Task: estimate the r2SCAN result for NbW2B4 [Immm].
Answer: elastic constant (C44) 254 GPa, elastic constant (C55) 238 GPa and elastic constant (C66) 264 GPa

Task: estimate the r2SCAN result for V9Cu [Cmmm].
Answer: elastic constant (C11) 258 GPa, elastic constant (C12) 165 GPa, elastic constant (C13) 141 GPa, elastic constant (C22) 242 GPa, elastic constant (C23) 157 GPa and elastic constant (C33) 274 GPa

Q: What does r2SCAN give for Sc5Ir4Au [P4/mmm]?
A: The colour CIELAB (L*) is 77, the colour CIELAB (a*) is 5, the colour CIELAB (b*) is 23 and the colour CIELAB (C*) is 23.

Q: What does r2SCAN+U give for Mn2ScO4 [Imma]?
A: The formation energy is -2.69 eV/atom.

Q: What does r2SCAN with spin–orbit coupling give for C2H3N [P21/c]?
A: The valence spin splitting is 0.00 meV, the valence spin splitting coefficient α is 0.00 eV Å, the conduction spin splitting is 0.00 meV and the conduction spin splitting coefficient α is 0.00 eV Å.

Task: estimate the r2SCAN+rVV10 shifted to the HSE06 gap result for BaSr2MgSe4 [Cmcm].
Answer: refractive index at long wavelengths 2.19, electronic permittivity 4.79, refractive index at 589 nm 2.30, birefringence at long wavelengths 0.021, birefringence at 589 nm 0.018 and Abbe number 15

Q: What does r2SCAN give for Al2O3 (aluminium oxide) [R3m]?
A: The distance to the next valence band is 0.91 eV.

Q: What does r2SCAN+rVV10 give for Tl4YAc3Te8 [R-3m]?
A: The mean Bader charge (Tl) is 0.49 e, the mean Bader charge (Y) is 1.88 e, the mean Bader charge (Ac) is 1.89 e and the mean Bader charge (Te) is -1.19 e.